compound  space group  functional  R(450 nm) [%]  R(550 nm) [%]  R(633 nm) [%]  R(650 nm) [%]
Y$_3$Pt$_2$AuZn$_3$  P$\bar{6}$2m, no. 189  r²SCAN  50  53  45  49
Pd$_5$B$_2$  C2/c, no. 15  r²SCAN  51  57  60  60
Y$_2$Cu$_2$In$_3$  C2/m, no. 12  r²SCAN  51  54  60  60
Ca$_3$PtAl$_3$Sn$_2$  P$\bar{6}$2m, no. 189  r²SCAN  49  58  55  53
La$_4$SiTe$_3$  I4/mmm, no. 139  r²SCAN+rVV10  27  30  30  30
MnCuSb$_2$  Amm2, no. 38  r²SCAN  57  62  67  67
Ag6Au2Sb  Immm  r²SCAN  66  72  77  78
AgCu$_2$SiS$_4$  I$\bar{4}$2m, no. 121  r²SCAN  18  14  10  10
Zr$_3$Cu$_4$Zn$_4$  Immm, no. 71  r²SCAN  52  59  63  63
Dy$_2$CuGe$_6$  Amm2, no. 38  r²SCAN  60  62  63  63
ordered Mg$_{0.5}$Zn$_{0.5}$Au$_7$  P4/mmm, no. 123  r²SCAN  43  70  87  88
La$_2$Ru$_3$Al  P6$_3$/mmc, no. 194  r²SCAN  57  63  61  61
SrAuZn$_2$Si  Imm2, no. 44  r²SCAN  53  55  58  58
Ba$_3$Pd$_4$Zn$_4$  I$\bar{4}$3m, no. 217  r²SCAN  44  46  43  43
ScHf  Pmmn, no. 59  r²SCAN  56  55  49  48
SrPdAuSi$_2$  I$\bar{4}$m2, no. 119  r²SCAN  35  50  55  55